compound & symmetry & theory & remark & formation energy from the elements [eV atom⁻¹] \\
\hline
AlGaS$_{3}$ & No. 167 & PBE+D3(BJ) & doubtful: it includes the strain energy of another functional's geometry & -0.9 \\
Ni$_{5}$La$_{2}$Si$_{4}$ & No. 69 & PBE & - & -0.7 \\